Calculated properties

According to r2SCAN+rVV10+SOC, a substitutional Pb impurity at the Al site (site 3 of 5) in Ba₂Al₇Ge (P4̄m2, no. 115) (1 of 28 replaced) has a DOS within ~0.4 eV of EF of 0.256 states/eV per atom.

At the r2SCAN level, a substitutional Pb impurity at the In site in LaCuIn (P31m, no. 157) (1 of 9 replaced) shows a DOS within ~0.4 eV of EF of 0.597 states/eV per atom.